DFT results

Si (Fd-3m), in biaxial tension in (110), equal strains in the plane, free along its normal
functional: r2SCAN
interatomic distance of the Si-Si neighbours stretched most by the load at 22% biaxial strain: 2.898 Å